Computed values

CaPdGa3 in I4mm; DFT-r2SCAN; Pd quadrupolar coupling constant C_Q (absolute value): 42.4 MHz; maximum palladium nuclear quadrupole resonance (NQR) frequency: 12.7 MHz
Hg3VO2F6 in C2/m; r²SCAN+U+rVV10; O quadrupolar coupling constant C_Q (absolute value): 8.99 MHz; maximum oxygen nuclear quadrupole resonance (NQR) frequency: 2.69 MHz
BaRu2Sb2 in I4/mmm; r²SCAN+rVV10; Ru quadrupolar coupling constant C_Q (absolute value): 9.00 MHz; maximum ruthenium nuclear quadrupole resonance (NQR) frequency: 2.70 MHz; EFG V_zz (Sb): 10.3 ×10²¹ V/m²; electric field gradient asymmetry η at the antimony nucleus: 0.00; Sb quadrupolar coupling constant C_Q (absolute value): 136 MHz; maximum antimony nuclear quadrupole resonance (NQR) frequency: 40.7 MHz
Rb4InI5 in I4; r²SCAN+rVV10; In quadrupolar coupling constant C_Q (absolute value): 33.0 MHz; maximum indium nuclear quadrupole resonance (NQR) frequency: 5.50 MHz
Sc2Ni2Rh4C in I4/mmm; DFT-r2SCAN; Ni quadrupolar coupling constant C_Q (absolute value): 9.89 MHz; maximum nickel nuclear quadrupole resonance (NQR) frequency: 4.95 MHz; EFG V_zz (Rh): -4.01 ×10²¹ V/m²; electric field gradient asymmetry η at the rhodium nucleus: 0.69; EFG V_zz (C): 0.13 ×10²¹ V/m²; electric field gradient asymmetry η at the carbon nucleus: 0.00
LaRh5Sb2 in Immm; DFT-r2SCAN; Sb quadrupolar coupling constant C_Q (absolute value): 159 MHz; maximum antimony nuclear quadrupole resonance (NQR) frequency: 47.1 MHz
NiIrZn2 in P4/mmm; DFT-r2SCAN; Zn quadrupolar coupling constant C_Q (absolute value): 13.4 MHz; maximum zinc nuclear quadrupole resonance (NQR) frequency: 3.77 MHz
Sc6ZrIn in P4/mmm; DFT-r2SCAN; In quadrupolar coupling constant C_Q (absolute value): 143 MHz; maximum indium nuclear quadrupole resonance (NQR) frequency: 23.9 MHz
Sr6Bi2AsP in P21/c; r²SCAN+rVV10; As quadrupolar coupling constant C_Q (absolute value): 28.9 MHz; maximum arsenic nuclear quadrupole resonance (NQR) frequency: 16.3 MHz; EFG V_zz (P): 1.49 ×10²¹ V/m²; electric field gradient asymmetry η at the phosphorus nucleus: 0.92
Sc2Hf2Sn2C in I4/mmm; DFT-r2SCAN; Hf quadrupolar coupling constant C_Q (absolute value): 4902 MHz; maximum hafnium nuclear quadrupole resonance (NQR) frequency: 1050 MHz; EFG V_zz (Sn): -5.22 ×10²¹ V/m²; electric field gradient asymmetry η at the tin nucleus: 0.00; EFG V_zz (C): 1.28 ×10²¹ V/m²; electric field gradient asymmetry η at the carbon nucleus: 0.00
RbNaMnBr4 in P21/m; r²SCAN+U+rVV10; Na quadrupolar coupling constant C_Q (absolute value): 1.47 MHz; maximum sodium nuclear quadrupole resonance (NQR) frequency: 0.734 MHz; EFG V_zz (Mn): 1.65 ×10²¹ V/m²; electric field gradient asymmetry η at the manganese nucleus: 0.80; Mn quadrupolar coupling constant C_Q (absolute value): 13.1 MHz; maximum manganese nuclear quadrupole resonance (NQR) frequency: 3.59 MHz
KSc3Cr2O8(OH)6 in R-3m; DFT-r2SCAN; Sc quadrupolar coupling constant C_Q (absolute value): 18.1 MHz; maximum scandium nuclear quadrupole resonance (NQR) frequency: 3.85 MHz; EFG V_zz (Cr): -1.43 ×10²¹ V/m²; electric field gradient asymmetry η at the chromium nucleus: 0.00; Cr quadrupolar coupling constant C_Q (absolute value): 5.20 MHz; maximum chromium nuclear quadrupole resonance (NQR) frequency: 2.60 MHz
Sr2PdAu3Zn4 in P-4m2; DFT-r2SCAN; Pd quadrupolar coupling constant C_Q (absolute value): 103 MHz; maximum palladium nuclear quadrupole resonance (NQR) frequency: 30.9 MHz
Sr6Ga2N in P21/c; DFT-r2SCAN; N quadrupolar coupling constant C_Q (absolute value): 0.233 MHz; maximum nitrogen nuclear quadrupole resonance (NQR) frequency: 0.227 MHz
SrLaMg in I4mm; DFT-r2SCAN; La quadrupolar coupling constant C_Q (absolute value): 4.57 MHz; maximum lanthanum nuclear quadrupole resonance (NQR) frequency: 0.980 MHz; EFG V_zz (Mg): 0.34 ×10²¹ V/m²; electric field gradient asymmetry η at the magnesium nucleus: 0.00; Mg quadrupolar coupling constant C_Q (absolute value): 1.64 MHz; maximum magnesium nuclear quadrupole resonance (NQR) frequency: 0.491 MHz
Ag2Rh2TiS6 in C2/m; DFT-r2SCAN; Ti quadrupolar coupling constant C_Q (absolute value): 10.7 MHz; maximum titanium nuclear quadrupole resonance (NQR) frequency: 2.26 MHz
PbCdZnF6 in P-31c; DFT-r2SCAN; Zn quadrupolar coupling constant C_Q (absolute value): 1.93 MHz; maximum zinc nuclear quadrupole resonance (NQR) frequency: 0.579 MHz; EFG V_zz (F): -6.25 ×10²¹ V/m²; electric field gradient asymmetry η at the fluorine nucleus: 0.24
Zr2Cu2In in P4/mbm; DFT-r2SCAN; Cu quadrupolar coupling constant C_Q (absolute value): 12.0 MHz; maximum copper nuclear quadrupole resonance (NQR) frequency: 6.81 MHz; EFG V_zz (In): 8.27 ×10²¹ V/m²; electric field gradient asymmetry η at the indium nucleus: 0.00; In quadrupolar coupling constant C_Q (absolute value): 154 MHz; maximum indium nuclear quadrupole resonance (NQR) frequency: 25.7 MHz
CsCu2IBrCl in P21/m; r²SCAN+rVV10; Cu quadrupolar coupling constant C_Q (absolute value): 12.8 MHz; maximum copper nuclear quadrupole resonance (NQR) frequency: 7.12 MHz; EFG V_zz (I): 20.4 ×10²¹ V/m²; electric field gradient asymmetry η at the iodine nucleus: 0.95; I quadrupolar coupling constant C_Q (absolute value): 340 MHz; maximum iodine nuclear quadrupole resonance (NQR) frequency: 90.6 MHz
BaMg2ZnSi in I4mm; DFT-r2SCAN; Mg quadrupolar coupling constant C_Q (absolute value): 4.81 MHz; maximum magnesium nuclear quadrupole resonance (NQR) frequency: 1.42 MHz; EFG V_zz (Zn): -4.39 ×10²¹ V/m²; electric field gradient asymmetry η at the zinc nucleus: 0.00; Zn quadrupolar coupling constant C_Q (absolute value): 13.0 MHz; maximum zinc nuclear quadrupole resonance (NQR) frequency: 3.89 MHz
VNi2Rh6 in C2/m; DFT-r2SCAN; Ni quadrupolar coupling constant C_Q (absolute value): 2.52 MHz; maximum nickel nuclear quadrupole resonance (NQR) frequency: 1.33 MHz
MgSc2TaN4 in P2/m; DFT-r2SCAN; Ta quadrupolar coupling constant C_Q (absolute value): 1173 MHz; maximum tantalum nuclear quadrupole resonance (NQR) frequency: 250 MHz
LaHfNbO6 in P-31c; DFT-r2SCAN; Hf quadrupolar coupling constant C_Q (absolute value): 823 MHz; maximum hafnium nuclear quadrupole resonance (NQR) frequency: 176 MHz; EFG V_zz (Nb): 2.13 ×10²¹ V/m²; electric field gradient asymmetry η at the niobium nucleus: 0.00; Nb quadrupolar coupling constant C_Q (absolute value): 16.5 MHz; maximum niobium nuclear quadrupole resonance (NQR) frequency: 2.75 MHz
LuCuSn in P63/mmc; DFT-r2SCAN; Cu quadrupolar coupling constant C_Q (absolute value): 15.6 MHz; maximum copper nuclear quadrupole resonance (NQR) frequency: 7.79 MHz; EFG V_zz (Sn): 5.03 ×10²¹ V/m²; electric field gradient asymmetry η at the tin nucleus: 0.00